1. ruthenium monosilicide (Pm-3m), Zn diffusing interstitially: r2SCAN local magnetic moment on Zn in the transition state 0 μ_B, relaxation volume ΔV$_{rel}$ at the transition state 25.3 Å^3, d$_{min}$(Zn-Si) at the TS 2.11 Å, d$_{min}$(Zn-Ru) at the TS 2.32 Å
2. clean Si(001)-2×1 with rebonded SB steps, reaction Ge2H6(g) → Ge2H5* + H* (dissociative adsorption) at the two atoms of the upper terrace's last dimer (bare Si and bare Si), 4.73 nm² cell: transition-state theory on r2SCAN+rVV10 (remark: this method missed its lab check on barriers; the steps were kept buckled, though a level form with spins is lower in some methods) log10 of the gas-surface reaction rate in s⁻¹ per free site at a reactant gas pressure of 1 Torr and 400 °C 2.9, log10 of the gas-surface reaction rate in s⁻¹ per free site at a reactant gas pressure of 1 Torr and 600 °C 2.6, log10 of the gas-surface reaction rate in s⁻¹ per free site at a reactant gas pressure of 1 Torr and 800 °C 2.4, log10 of the gas-surface reaction rate in s⁻¹ per free site at a reactant gas pressure of 1 Torr and 1000 °C 2.4, log k (base 10, s⁻¹) referenced to the adsorbed state, T = 400 °C 8.6, log k (base 10, s⁻¹) referenced to the adsorbed state, T = 600 °C 9.4
3. rhodium monosilicide (Pnma), vacancy-assisted Be migration, Si-substitutional, in a pair with V_Si, axes chosen so that c > a > b: r2SCAN (remark: this method missed its lab check) E$_{a}$ for diffusion at constant c$_{v}$ 0.71 eV
4. amorphous indium gallium oxide with an atomic In:Ga ratio of 1:1, O atom (bonded to 2 In and 2 Ga at 1.86 to 2.60 Å), non-defective cell, melt-quench realization 5: HSE06 on r2SCAN geometries (remark: such values missed their lab check; a learned potential made the glass) oxygen-17 quadrupolar coupling C_Q -3.71 MHz
5. ordered Hf$_{0.5}$Zr$_{0.5}$O$_{2}$ (Pc), Y$_{Hf}$ defect, polar orthorhombic phase, Hf and Zr in alternate (001) planes, charge 0, spin 1/2, about C1 symmetry, nucleus: Zr with 7 O at 2.05 to 2.23 Å, 3.16 Å from the atom with the most spin: r2SCAN on HSE06 geometries (remark: a lower, rearranged state exists; the defect's images may have set the spin's place) C$_{Q}$(⁹¹Zr) 17.2 MHz, Voronoi spin population of the atom -0.006 electrons
6. amorphous gallium zinc oxide with an atomic Ga:Zn ratio of 5:1, O atom (bonded to 2 Ga and 2 Zn; 3.12 Å from the defect) at interstitial H (charge -1; as a hydroxyl; nearest metals Ga at 2.4 Å, Ga at 2.6 Å, Zn at 2.7 Å, Ga at 3.0 Å and Ga at 3.2 Å): r2SCAN (remark: not checked against measurements; a learned potential made the glass; metals trap two of the electrons; includes a lasting rearrangement of the glass; without the cell's charged background, about 0.2 eV higher per unit of positive charge; with the core hole its sign may differ) initial-state O 1s core-level shift (CLS) from the mean O binding energy in the defect-free film -0.09 eV, O 1s binding energy shift without final-state effects, relative to the same atom in the absence of the defect 0.04 eV
7. ferroelectric o-phase (Pca21) HfO$_{2}$ (001) layer between two grounded Mo (110) contacts, 8 cation planes thick, bcc Mo strained to fit the film, abrupt single-domain model, polarization counted from cubic fluorite, with 1/2 O added for each outermost cation at its top interface, polarized toward the top interface: TASK on r2SCAN+rVV10 geometries (remark: not checked against measurements) shift in the top-electrode electron injection barrier, referenced to the stoichiometric interface -0.78 eV
8. the gas-phase protolysis HfCl4 + CH3SH → Hf(CH3S)Cl3 + HCl: CCSD(T)//ωB97X-D3(BJ) (remark: the same calculation in ωB97M-V missed its lab check on transition metals' reaction enthalpies) H(products) − H(reactants) at 298 K 61.7 kJ mol⁻¹
9. RhCl3 + N2H4 → Rh(NH2)2Cl3 (gas phase, oxidative addition): ωB97M-V//ωB97X-D3(BJ) (remark: this method missed its lab check on transition metals' reaction enthalpies; a ground state's spin is unsure) H(products) − H(reactants) at 298 K -121.4 kJ mol⁻¹, Δ$_{r}$G(100 °C, 1 bar) -52.0 kJ mol⁻¹, Δ$_{r}$G(200 °C, 1 bar) -34.3 kJ mol⁻¹, Δ$_{r}$G(300 °C, 1 bar) -17.1 kJ mol⁻¹, Δ$_{r}$G(400 °C, 1 bar) -0.4 kJ mol⁻¹
10. MoO2F2 adsorbed on Mo(110) precovered with 23.2 B per nm², 1.12 nm² cell: rev-vdW-DF2 net Bader charge of the adsorbate -0.70 e, change in surface work function after adsorption 0.34 eV
11. amorphous Ga$_{2}$O$_{3}$, O atom (neighbours Ga at 1.84 Å (which has 4 O), Ga at 1.85 Å (4 O), Ga at 2.13 Å (5 O)), non-defective cell, melt-quench realization 7: HSE06 ΔSCF on r2SCAN geometries (remark: not checked against measurements; a learned potential made the glass) E$_{B}$(O 1s) − ⟨E$_{B}$(O 1s, defect-free film)⟩ -0.10 eV
12. a shorted capacitor of wurtzite AlN (0001) between Pt(111) electrodes, 8 cation planes thick, fcc Pt strained to fit the film, abrupt single-domain model, with 1 N removed and 1 O added for each outermost cation at its top interface: r2SCAN+rVV10 (remark: not checked against measurements; an electrode reconstructed; such voltages were far off in lab checks, mostly with the wrong sign) internal bias voltage at zero displacement field (top minus bottom electron barrier height) -1.74 V
13. amorphous gallium zinc oxide with an atomic Ga:Zn ratio of 2:1, H atom (neighbours Ga at 1.63 Å (which has 3 O), Zn at 1.87 Å (3 O); nearest O at 2.77 and 2.81 Å) at an O vacancy holding one H (charge 0; as H on metal; the missing O was bonded to 2 Ga and 1 Zn; nearest metals Zn at 1.7 Å, Ga at 1.8 Å, Ga at 2.2 Å, Zn at 3.8 Å and Zn at 3.8 Å): LAK on r2SCAN geometries (remark: a learned potential made the glass; the structure isn't a minimum in HSE06; it may ionize in a larger cell; this form is never the stable one in HSE06) s-projected atomic spin population (PAW sphere) 0.009 electrons
14. single Mo atom on free-standing ML 1H-MoS$_{2}$ with a pair of nearest-neighbour vacant S columns, saddle-point geometry for through-sheet diffusion: r2SCAN+rVV10 perpendicular distance from the mid-plane of the sheet 0.43 Å, net Bader charge of Mo 0.77 e, Hirshfeld magnetic moment of Mo 0.10 μ_B
15. am-HfO$_{2}$ with a surface F concentration of 6.7 at./nm², O atom (bonded to H and C, and to Hf of the surface; donating an H bond to O) of intact adsorbed acetylacetone (enol), coverage 0.84 × 10¹⁴ cm⁻²: HSE06 ΔSCF on r2SCAN+rVV10 geometries (remark: not checked against measurements; one small patch, and a learned potential made the glass; the surface is metastable, as it has a lower form) core-electron binding-energy shift of O 1s relative to O bonded to H and C in Hacac vapour 1.27 eV
16. gold dialuminide (Fm-3m), freestanding 1.7-nm-thick (100)-oriented thin film, 11 atomic planes, both outermost planes Al, [001] transport at 300 K: PBEsol + non-self-consistent spin-orbit coupling on rescaled r2SCAN geometries (remark: not checked against measurements) Sharvin conductance per unit width with E$_{F}$ shifted by -0.2 eV 14.4 G₀/nm, Sharvin conductance per unit width with E$_{F}$ shifted by -0.1 eV 15.0 G₀/nm, Sharvin conductance per unit width with E$_{F}$ shifted by +0.1 eV 14.1 G₀/nm, Sharvin conductance per unit width with E$_{F}$ shifted by +0.2 eV 13.8 G₀/nm
17. Al$_{3}$Ru$_{2}$ (I4/mmm), vacancy-assisted Be migration, on the Al sublattice, in a pair with one Al vacancy: r2SCAN (remark: not checked against measurements) impurity–vacancy binding energy (positive if attractive) -0.03 eV
18. monoclinic zirconium(IV) oxide, C$_{O}$ defect, O site, CN = 3 (Zr), d$_{avg}$ = 2.09 Å, M = 1 μB (q = +1), 0 μB (q = 0), metastable at q = 0: DD-r2SCAN (remark: one charge is never the lowest (negative U); the host also self-traps holes; such values missed their lab check) vertical PL energy, valence band hole captured by the defect at q = 0 2.84 eV, vertical optical ionization energy, hole to the valence band, initial charge state +1 4.98 eV
19. (110) face of In$_{0.5}$Ga$_{0.5}$As with no preadsorbed species, etch step *GaBr + HBr(g) → *GaBr-Br + H (on 1 As), where Br is shared with Ga (HBr splitting its H-Br bond; once the site has reacted with 1 HBr), 1.46 nm² supercell: r2SCAN+rVV10 (remark: the alloy is an ordered stand-in; the molecule first splits at other atoms; the saddle covers only a later part of the step; charges from the smooth valence density) combined Bader charge at the saddle point of the atoms originally in the gas phase -0.78 e
20. clean (111)-oriented Cu$_{2}$O surface, O atom (in C11H19O2; bonded to C, and to Cu of the surface; one of 2 alike) of reacted 2,2,6,6-tetramethyl-3,5-heptanedione (enol) (split into C11H19O2 (on Cu) and H (on O)), coverage 0.81 × 10¹⁴ cm⁻²: r2SCAN ΔSCF on r2SCAN+rVV10 geometries (remark: not checked against measurements; another termination may be more stable; the surface is metastable, as it has a lower form; includes a rearrangement of the slab; other products may be lower; less sure, as electrons probably drifted into a level that the hole pulls down) core-level O 1s binding-energy shift (relative to O bonded to C in gaseous Hthd) -0.15 eV, final-state (screening) part of the O 1s shift (relative to O bonded to C in gaseous Hthd) -1.79 eV
21. zinc-blende gallium monoarsenide, Ti$_{Ga}$ defect, charge -1, spin 1, about Td symmetry, nucleus: Ti with 4 As at 2.54 Å, part of the defect and with the most spin: DD-PBE0 on HSE06 geometries (remark: transition-metal guests' couplings missed their lab check; much of the isotropic part may be the PAW potential's error; the orbital term is left out, and may be large) isotropic hyperfine parameter a for ⁴⁷Ti 17.5 MHz
22. amorphous Si$_{28}$B$_{24}$N$_{54}$C$_{8}$H$_{10}$ cell representing SiBCN with 8 at.% H, reaction B-C + CH3OH → B-OCH3 + H-C of one molecule with one B-C bond, local environment of one bond selected as typical: 1.6 Å long, 2 N and 1 C on the attacked B, 2 B and 2 Si on the outgoing C, whose other bonds lie at 92°, 118° and 121° to it: r2SCAN on r2SCAN+rVV10 geometries (remark: not checked against measurements; the glass is a bond-switching model; other bonds change too; this glass's gap and easiest reactions may be those of defects) E(pre-reaction complex) − E(empty glass) − E(free molecule) -0.60 eV
23. a-SiO$_{2}$ with OH coverage of 4.1 nm⁻², C atom (in C8H11O2Si; bonded to H and 2 C; one of 5 alike) of the adsorbed product of the step O-H* + SiPh(OMe)3 → O-SiPh(OMe)2* + MeOH, coverage 0.69 × 10¹⁴ cm⁻²: PBEsol ΔSCF on r2SCAN+rVV10 geometries (remark: not checked against measurements; one small patch, and a learned potential made the glass; the surface is metastable, as it has a lower form; the product may have lower forms) core-level C 1s binding-energy shift (relative to C bonded to H and 2 C in gaseous SiPh(OMe)3, a mean over 2 such atoms) -0.37 eV
24. tetragonal P4mm PbTiO$_{3}$(001) slab between two Ru-terminated RuAl(001) contacts held at the same potential, film 16 cation planes thick, bottom/top terminal layers TiO$_{2}$/PbO, CsCl-type RuAl electrodes adopting the film's in-plane lattice parameter, abrupt, single-domain, polarization directed toward the upper interface: spin-polarized r2SCAN+rVV10 on geometries relaxed without spin (remark: the same calculation in HSE06 missed its lab check; the electrode is strained by up to 8.0%) electron injection barrier at the electrode from which the polarization points away 0.80 eV, electron injection barrier at the electrode to which the polarization points 0.54 eV, E$_{F}$ − E$_{V}$ at the interface that the polarisation points away from 1.23 eV, φ$_{Bp}$ at the interface where P points from the film into the electrode 1.49 eV
25. Si$_{0.5}$Ge$_{0.5}$(100)-(2×1):H (one H bonded to each dimer atom), band of the Si-H stretch of SiH bonded to three Ge (mixed with the Si-H stretch of SiH bonded to two Ge and Si; one mode per cell), 1.2 nm² supercell: r2SCAN+rVV10 (remark: not checked against measurements; one random arrangement of the alloy) IR intensity per cell with the field normal to the surface 3.3 km/mol
26. amorphous gallium zinc oxide with an atomic Ga:Zn ratio of 1:1, random O atom, pristine: r2SCAN with half a core hole (remark: such values missed their lab check; a learned potential made the glass) O K-edge XAS onset energy averaged over 64 sites (at a cross section of 0.25 Mb, broadened by 1 eV, aligned to the experimental ZnO peak) 532.49 eV, lowest site-resolved O K-edge NEXAFS onset (64 sites, threshold of 0.25 Mb, spectra broadened by 1 eV and calibrated to the experimental peak of ZnO) 531.51 eV, max E$_{onset}$ of the O K edge (64 sites, σ$_{abs}$ = 0.25 Mb, broadening 1 eV, aligned to exp. ZnO peak) 533.23 eV, 1σ(E$_{onset}$) for O K-edge absorption over 64 sites 0.38 eV, ⟨E$_{onset}$⟩ of O K-edge XAS over the 27 sites bound to 2 Ga and 1 Zn (σ = 0.25 Mb, 1 eV smearing, energy scale set by the measured ZnO peak) 532.62 eV, ⟨E$_{onset}$⟩ of O K-edge XAS over the 5 sites bound to 2 Ga and 2 Zn (σ = 0.25 Mb, 1 eV smearing, energy scale set by the measured ZnO peak) 532.61 eV
27. near-interface Si dangling bond with three C back-bonds at SiO$_{2}$ on both polar faces of 4H-SiC, in model 3, 0.6 Å into the 4H-SiC from interface 1, the Si face, (0001), of 4H-SiC against SiO2, total charge 0, reaction: Si-H → bare Si + H on a nearby anion: HSE06 (remark: one path at one site in one model; this method missed its lab check) forward activation energy 3.27 eV, E$_{a}$,rev 0.08 eV, reaction energy 3.19 eV
28. clean r-TiO$_{2}$(110), reaction MeOH → OMe* + H* (dissociative adsorption), surface cell area 1.15 nm²: HSE06-D3(BJ)//r2SCAN+rVV10 (remark: not checked against measurements; sensitive to the slab's thickness) ΔE$_{ads}$ before reaction (negative if bound) -1.32 eV, reaction energy ΔE, separated reactants → product -1.53 eV
29. the reaction SiH4* + F* → SiH3* + HF* on Si-terminated TaSi2(10-12) precovered with 15.7 F per nm², 1.53 nm² cell: harmonic transition-state theory on RPBE//rev-vdW-DF2 (remark: the surface itself rearranges; the layer rearranges into a lower form than its reference; an adsorbed state may be short-lived; it may split as it lands; the layer rearranges into a higher form than its reference, and a lower one may exist; the layer has a lower arrangement that the search missed; the search may have missed a lower arrangement of the layer; may include a further rebuilding of the surface; a lower path, on which other bonds change too, may exist) 200 °C forward rate constant per site at unit coverages, log10(k/s⁻¹) -22.8, 300 °C forward rate constant per site at unit coverages, log10(k/s⁻¹) -16.9, 400 °C forward rate constant per site at unit coverages, log10(k/s⁻¹) -12.7
30. beta-carborundum, C$_{i}$ defect, net magnetization 1 μB (q = +1), 2 μB (q = 0): HSE06 (remark: the spin is unsure) ΔQ in the one-dimensional configuration coordinate diagram (+1/0) 1.00 amu^½ Å, largest shift in atomic position between the relaxed +1 and 0 charge states 0.07 Å
31. cleavage of AlH(CH$_{3}$)$_{2}$* into Al(CH$_{3}$)$_{2}$* and H* on NiAl(110) with Al/Ni termination and 3.7 preadsorbed Cp per nm², 1.64 nm² surface supercell: rev-vdW-DF2 (remark: this method missed its lab check on clean surfaces' barriers; the layer rearranges into a higher form than its reference, and a lower one may exist; any barrier to entering the layer is left out) energy of the activated complex relative to the reactant in the gas phase -0.96 eV
32. MoS2 (P63/mmc), 2H polytype, in tension along [10-10], other stresses relaxed: rev-vdW-DF2 tensile stress (true) at 30% extension 25.0 GPa, tensile stress (true) at 32.5% extension 23.9 GPa